First-principles data

Crystal, Space group, Theory, Result
Ba2AgSbO6, I4/m, PBEsol+D3(BJ), V/N 14 Å³/atom
Ti5Si, Cmmm, BEEF-vdW, "near-Fermi-level density of states (DOS, window half-width ≈ 0.2 eV) 1.215 states/eV per atom"